Calculated properties

wet-etch reaction in which aqueous HF2⁻ breaks the Si-Si bond of silicon modeled as a SiF3-SiH2SiH3 cluster, 1 M etchant, 3 more waters treated explicitly, associative channel, distinct from the lowest-lying path found | ωB97M-V/SMD//B3LYP-D4 (remark: this method missed its lab check; rough, as a constrained structure stands in for a saddle) | Gibbs energy barrier at 25 °C (largest rise from the reactants or any minimum reached first): 53.5 kJ/mol
the aqueous cleavage of the Si-N bond of Si(SiH3)3-NHSiH3 (a cluster model of silicon-rich nitride) by water (helped by H3PO4), 3 further explicit waters, etchant at 1 mol/L, direct path with no adduct | r2SCAN-D4/SMD//B3LYP-D4 (remark: this method missed its lab check; ωB97M-V's Si-N barriers are far below those from measured etch rates) | Gibbs energy barrier at 25 °C (largest rise from the reactants or any minimum reached first): 43.7 kJ/mol | log10 of the Eyring rate per bond in s⁻¹ (25 °C, 1 mol/L of etchant): 5.1
H2SO4-facilitated splitting of the Si–N linkage of Si(NHSiH3)2F-NHSiH3 (a molecular model of silicon nitride) by water in aqueous media, associative route in 1 M pre-associated etchant with 3 extra explicit solvent waters | ωB97M-V/SMD//B3LYP-D4 (remark: this method missed its lab check; another of the molecules may react from a side branch more easily; ωB97M-V's Si-N barriers are far below those from measured etch rates) | Gibbs energy barrier at 25 °C (largest rise from the reactants or any minimum reached first, even off the path): 34.8 kJ/mol | log10 of the Eyring rate per bond in s⁻¹ (25 °C, 1 mol/L of preassociated etchant): 6.7
the aqueous cleavage of the Sc-N bond of Sc(OH)2(H2O)-NHSc(OH)2(H2O) (a cluster model of ScN) by HF with H3O⁺, 3 further explicit waters, etchant at 1 mol/L, its parts already together, a path on which the metal first binds the new group | r2SCAN-D4/SMD//B3LYP-D4 (remark: this method missed its lab check; the metal has fewer neighbors than in many solids, so may react far more easily than its film; the metal may hold too few waters; ωB97M-V's barriers on metals are below measured ones; forms with a further bridge, which can be much lower, were left out) | Gibbs energy barrier at 25 °C (largest rise from the reactants or any minimum reached first): 38.5 kJ/mol | log10 of the Eyring rate per bond in s⁻¹ (25 °C, 1 mol/L of preassociated etchant): 6.0
wet-etch step cleaving the Ge-H bond of Ge(GeH3)3-H (Ge cluster model) with OH⁻ and N(CH3)4⁺ in water, +3 explicit H2O, [preassociated etchant] = 1 M, direct path, no adduct, not the lowest found | LC-ωPBE-D3(BJ)/SMD//B3LYP-D4 (remark: this method missed its lab check; ωB97M-V's barriers for Ge and SiGe are far above those from measured etch rates) | Gibbs energy barrier at 25 °C (largest rise from the reactants or any minimum reached first): 126.4 kJ/mol
aqueous cleavage of the Ti-N bond of Ti(OOH)(OH)2-NHTi(OH)3 (a cluster model of titanium nitride in peroxide) by OH⁻, reactants plus 3 explicit H2O, etchant conc. 1 M, hydrolysis route | LC-ωPBE-D3(BJ)/SMD//B3LYP-D4 (remark: this method missed its lab check; the metal has fewer neighbors than in many solids, so may react far more easily than its film; the metal may hold too few waters; ωB97M-V's barriers on metals are below measured ones; forms with a further bridge, which can be much lower, were left out) | Gibbs energy barrier at 25 °C (largest rise from the reactants or any minimum reached first): 25.6 kJ/mol | log10 of the Eyring rate per bond in s⁻¹ (25 °C, 1 mol/L of etchant): 8.3
the aqueous cleavage of the B-N bond of B(NH2)(OH)-NHB(NH2)2 (a cluster model of boron nitride) by water (helped by H3PO4), 3 further explicit waters, etchant at 1 mol/L, associative path | LC-ωPBE-D3(BJ)/SMD//B3LYP-D4 (remark: this method missed its lab check; probably overstates the barrier, as another protonated group would leave first) | Gibbs energy barrier at 25 °C (largest rise from the reactants or any minimum reached first): 41.9 kJ/mol | log10 of the Eyring rate per bond in s⁻¹ (25 °C, 1 mol/L of etchant): 5.5
Si-H bond cleavage of cluster SiH2(CH3)-H (H-rich SiC or SiCO model) by OH⁻(aq), 3 additional explicit water molecules, 1 M etchant, associative mechanism | ωB97M-V/C-PCM//B3LYP-D4 (remark: this method missed its lab check) | Gibbs energy barrier at 25 °C (largest rise from the reactants or any minimum reached first): 61.3 kJ/mol | log10 of the Eyring rate per bond in s⁻¹ (25 °C, 1 mol/L of etchant): 2.1